{"compound": "tetragonal Ag₂TlInS₄", "space_group": "I-4", "method": "DFT (LDA)", "energy of mixing from AgInS2 and AgTlS2 in the I-42d structure [meV/atom]": 1.516}